First-principles data

Formula	Symmetry	System	Method	Remark	Result
Ca₃Cd₂P₄	C2/m	-	GAM	-	volume 22.9 Å³ per atom
BaPd₄O₈	R-3m	-	HSE06 hybrid DFT	doubtful: a missing or small moment may come from starting with too little spin, or none	computed band gap 0.00 eV
Co₂PdPt₅	I4/mmm	-	LDA (VWN)	-	density of states within about 0.2 eV of the Fermi level 1.478 states/eV per atom; spin polarisation near the Fermi level -46.82 %; largest spin moment on one atom 1.932 μB
W₂AuPd₃	Pmm2	+0.8% uniaxial strain along [001]	r2SCAN meta-GGA	-	lowest optical phonon at the zone centre (negative if imaginary) 70.65 cm⁻¹
BaSr₂FeO₅	Immm	-	r2SCAN meta-GGA	-	lattice constant a 3.844 Å; lattice constant b 5.935 Å; lattice constant c 11.66 Å; density 5.599 g/cm³; mean distance to the nearest neighbour 2.177 Å; mean distance from Sr to its 7 nearest neighbours 2.536 Å
Hg₄SSe₃	Cm	-	SG4	-	volume 28.1 Å³ per atom
TiWCu	P4/nmm	+3.6% biaxial strain in the (110) plane, other dimensions held	DFT-LDA	-	density of states within about 0.2 eV of the Fermi level 0.577 states/eV per atom
WMoIrNi	Pmmm	-	DFT (PBEsol)	-	energy of formation -0.15 eV per atom
TiSi2-type titanium digermanide	-	-	r2SCAN meta-GGA	without LO-TO splitting	top optical phonon 308 cm⁻¹
TaNi6In	P4/mmm	-	HISS	-	density of states within about 0.2 eV of the Fermi level 0.111 states/eV per atom
Sn₂HfSiO₈	C2/m	-	r2SCAN meta-GGA	-	density 7.193 g/cm³; mean distance to the nearest neighbour 1.901 Å; lattice constant a 9.116 Å; lattice constant b 6.188 Å; lattice constant c 4.681 Å; β of the conventional cell 90.57 °
Ba₂SnGe	C2	-	r2SCAN meta-GGA	-	lattice constant a 5.249 Å; lattice constant b 12.33 Å; lattice constant c 4.526 Å; density 5.283 g/cm³; mean distance to the nearest neighbour 3.194 Å; mean distance from Sn to its 2 nearest neighbours 2.823 Å